First-principles data

r²SCAN+rVV10 run on Li17CoO18 (C2, no. 5), middle impurity pair finished: total spin moment ms of the cell = 8 Bohr magnetons, maximum spin magnetic moment on a single atom = 2.634 Bohr magnetons
DFT-r2SCAN run on Au4In10Bi (P-1, no. 2), neutral bismuth-on-gold antisite defect (Bi_Au) (site 2 of 2), 30-atom cell, μi = μi(pure element) finished: formation energy E_f = 1.7 eV
DFT-r2SCAN run on LaRhGa5 (P4/mmm, no. 123) finished: electronic density of states near the Fermi level (within about 0.4 eV) = 0.322 states/eV per atom
DFT-r2SCAN run on Pd2CuSn (P4/mmm, no. 123) finished: electronic density of states near the Fermi level (within about 0.4 eV) = 0.398 states/eV per atom
DFT-HSE06 run on Ca3Ga2Ge4 (C2/m, no. 12), substitutional arsenic impurity at the germanium site (As_Ge) (next to 1 Ga and 2 Ge), 1 in every 12 substituted finished: electronic density of states near the Fermi level (within about 0.4 eV) = 0.192 states/eV per atom
MS0 run on In3GaSe2S2 (P3m1, no. 156), neutral indium vacancy (V_In) (site 5 of 6), 48-atom simulation cell finished: maximum spin magnetic moment on a single atom = 0.100 Bohr magnetons
DFT-r2SCAN run on IrPTe (Pmn21, no. 31) finished: cell volume per atom = 19 Å³/atom
mBEEF run on Te2SeO7, substitutional bismuth impurity at the tellurium site (Bi_Te) in a sheet, 1 in every 8 substituted finished: total spin moment ms of the cell = 1 Bohr magnetons, maximum spin magnetic moment on a single atom = 0.179 Bohr magnetons
DFT-HSE06 run on InGa2B2P5 (R3m) finished: a = 3.651 angstrom, lattice constant c = 45.93 angstrom, ρ = 4.046 g/cc, average nearest-neighbour interatomic distance = 2.149 angstrom, minimum atomic pair distance r_min = 1.947 angstrom
GAM run on Li2AgAsS4 (I-42m), (100) surface, 5.5 Å film finished: E_vac − E_VBM = 5.9 eV
DFT-r2SCAN run on Mg3Ru (I4/mmm), (100) surface, 6.1 Å film (remark: doubtful: the cell's symmetry or starting geometry may have kept it from a lower structure) finished: slab thickness between the outermost nuclei = 4.975 angstrom
DFT-r2SCAN run on Ta2RuCo5 (Cmmm, no. 65), substitutional silver impurity at the ruthenium site (Ag_Ru), 1 in every 4 substituted finished: electronic density of states near the Fermi level (within about 0.4 eV) = 0.896 states/eV per atom
HISS+SOC run on YRh2B2C (I4/mmm, no. 139), (100) surface, 7.5-Å-thick slab finished: electronic density of states near the Fermi level (within about 0.2 eV) = 0.188 states/eV per atom
BEEF-vdW run on Fe2Rh3Au3Al4 (I4/mmm, no. 139) (remark: doubtful: it includes the strain energy of another functional's geometry) finished: E_form = -0.4 eV atom⁻¹
SCAN+rVV10 run on PtPd4Ag4 (I4/mmm, no. 139) finished: calculated band-gap energy = 0.0 eV
DFT-PBEsol run on In2GaNSb2 (P3m1, no. 156) finished: E_form = 0.2 eV atom⁻¹